Formula  System  Functional  Remark  Lower principal in-plane strain from the bulk's lattice (positive if tensile) [%]  Higher principal in-plane strain from the bulk's lattice (positive if tensile) [%]  Energy gained by relaxing the in-plane lattice [meV per cation]
a free-standing (101) film of 3 cation layers cut from tetragonal (P42/nmc) ZrO2  indexed on a 3.6 × 3.6 × 5.2 Å cell, in-plane lattice relaxed, with areas as cut, bare  r²SCAN+rVV10  not checked against measurements; the film left that phase as it relaxed, and what it became depends on the search  -5.10  -3.68  113.8